DFT results

At the PET-MAD-S 1.6 (machine-learned potential) level, BaSrAu2Sn (C2) shows an E_mix (ref. Ba2Au2Sn and Sr2Au2Sn, both Immm) of 12.90 meV/atom.